When Mn3Pt12Au [P4/mmm] is calculated with r2SCAN, the Fermi-level density of states is 0.77 per eV per atom.

When Cs2Ca2BiAs [P4mm] is calculated with r²SCAN+rVV10, the energy separation between the two highest valence bands is 0.00 eV.